With rev-vdW-DF2, we obtain for the band of the bend of CH bonded to two C and Hf (mixed with the C-C stretch of CH bonded to two C and Hf; the 3rd highest in wavenumber of 6 such; 4 modes per cell) at the reacting site after the step O-H* + HfCp2Cl2 → O-Hf(C5H5)2Cl* + HCl on (101)-oriented alpha-cristobalite SiO2 with 4.9 Q3 Si-OH surface sites per nm² (A_cell = 1.6 nm²) (remark: such values missed their lab check in r2SCAN+rVV10; the product may have lower forms) a harmonic vibrational frequency (intensity-weighted average) of 1056 cm^-1.